DFT results

one niobium atom incorporated in delta-phase Ni2Si at the nickel lattice site 3.8 Å below the (100) surface terminated by nickel, axes chosen so that b < a < c / RPBE on rescaled rev-vdW-DF2 geometries (remark: the same calculation in rev-vdW-DF2 missed its lab check on pure metals; the clean slab may be magnetic; a whole plane shifted sideways, so it may depend on the slab's size) / formation energy of substitutional Nb on the Ni site, referenced to solid Nb and ferromagnetic solid Ni 1.18 eV
As_Ti defect at a depth of 1.0 Å in Si-terminated C49-TiSi2(021), cell axes a < c < b, As moves off the lattice site on relaxation / r2SCAN+rVV10 on rescaled rev-vdW-DF2 geometries (remark: the same calculation in rev-vdW-DF2 missed its lab check on pure metals; the real surface would probably be partly covered by its own adatoms) / ΔE for host + AsH3(g) → host with As in place of one Ti + 3/2 H2(g) + Ti(s) 2.06 eV
single Zn_N substitution 2.1 Å below the (100) surface of TiN / BEEF-vdW on rescaled rev-vdW-DF2 geometries (remark: the same calculation in rev-vdW-DF2 missed its lab check on pure metals) / energy to substitute Zn for N, with Zn from Zn(s) and N released as gaseous NH3 minus 3/2 H2 6.11 eV / energy change on moving the impurity to this site from an equivalent site 4.3 Å below the surface -0.10 eV
Mo-substituted TiSi(210) (one Si replaced in the terminating Si/Ti plane), setting with a > c > b / BEEF-vdW on rescaled rev-vdW-DF2 geometries (remark: the same calculation in rev-vdW-DF2 missed its lab check on pure metals) / substitutional formation energy E_form (Mo supplied by solid molybdenum, Si removed to solid silicon) 2.73 eV / energy change on moving the impurity to this site from an equivalent site 5.0 Å below the surface -0.09 eV
La_Ta substitutional defect in amorphous Ta50C25N25, site-averaged / DFT-r2SCAN (remark: not checked against measurements; a learned potential made the glass) / energy of substitution with La and Ta chemical potentials taken from the bulk elements 2.39 eV
substitutional Sn on one Si site 0.4 Å below the Si-terminated ZrSi2(021) surface, lattice parameters c < a < b / RPBE on rescaled rev-vdW-DF2 geometries (remark: the same calculation in rev-vdW-DF2 missed its lab check on pure metals) / energy change on replacing one silicon atom with tin (source: solid α-tin, sink: solid silicon) -0.32 eV
single Zn-for-Mo substitution 4.6 Å deep in the Mo/Si-terminated (110) slab of tetragonal MoSi2 / BEEF-vdW on rescaled rev-vdW-DF2 geometries (remark: the same calculation in rev-vdW-DF2 missed its lab check on pure metals) / substitutional formation energy E_form (Zn supplied by solid zinc, Mo removed to solid molybdenum) 3.80 eV
Nb in place of one Pd atom 2.3 Å below the Pd(111) surface / BEEF-vdW on rescaled rev-vdW-DF2 geometries (remark: the same calculation in rev-vdW-DF2 missed its lab check on pure metals) / substitutional formation energy E_form (Nb supplied by solid niobium, Pd removed to solid palladium) -2.91 eV / energy change on moving the impurity to this site from an equivalent site 4.5 Å below the surface -0.24 eV
one zinc atom incorporated on the aluminum sublattice in the outermost plane of the aluminum-terminated (100) face of NiAl / rev-vdW-DF2 (remark: this method missed its lab check on pure metals; the clean slab may be magnetic) / substitutional formation energy E_form (Zn supplied by solid zinc, Al removed to solid aluminum) 0.09 eV
substitutional H on a top-layer site of the ferromagnetic Ni(111) surface, side-of-vacancy site for H, vacancy formation energy included / r2SCAN+rVV10 on rescaled rev-vdW-DF2 geometries (remark: the same calculation in rev-vdW-DF2 missed its lab check on pure metals; metastable, as the impurity lies lower away from the site) / E_sub(H_Ni), references ½ H2 gas and FM solid Ni 0.76 eV / energy change on moving the impurity to this site from an equivalent site 4.0 Å below the surface -0.73 eV
Sb_Ta substitutional defect in amorphous Ta4N5, site-averaged / PBEsol on r2SCAN geometries (remark: not checked against measurements; a learned potential made the glass) / energy of substitution with Sb and Ta chemical potentials taken from the bulk elements 3.88 eV
Ga on W's site in amorphous Ni55W45, mean over sites / DFT-r2SCAN (remark: not checked against measurements; a learned potential made the glass; only 1 site gave a value) / energy of substitution with Ga and W chemical potentials taken from the bulk elements -0.21 eV
Sc in place of one Rh atom 5.2 Å below the Rh(110) surface / rev-vdW-DF2 (remark: this method missed its lab check on pure metals; run without spin, though it may be magnetic) / substitutional formation energy E_form (Sc supplied by solid scandium, Rh removed to solid rhodium) -2.14 eV
one S atom filling a monovacancy 4.5 Å beneath the Ti(0001) surface / RPBE on rescaled rev-vdW-DF2 geometries (remark: the same calculation in rev-vdW-DF2 missed its lab check on pure metals; magnetic, but relaxed without spin) / energy to replace one titanium atom with sulfur, using gaseous H2S minus H2 as the source and solid titanium as the sink -0.60 eV
N-terminated ε-TaN(10-11) with one Ta atom 3.3 Å below the surface replaced by Mg / BEEF-vdW on rescaled rev-vdW-DF2 geometries (remark: the same calculation in rev-vdW-DF2 missed its lab check on pure metals) / substitutional formation energy E_form (Mg supplied by solid magnesium, Ta removed to solid tantalum) 1.81 eV
single Sc_Ru defect on a site 2.3 Å under the stepped (10-15) surface of Ru / rev-vdW-DF2 (remark: this method missed its lab check on pure metals) / substitutional formation energy E_form (Sc supplied by solid scandium, Ru removed to solid ruthenium) -0.76 eV / energy change on moving the impurity to this site from an equivalent site 3.9 Å below the surface -0.21 eV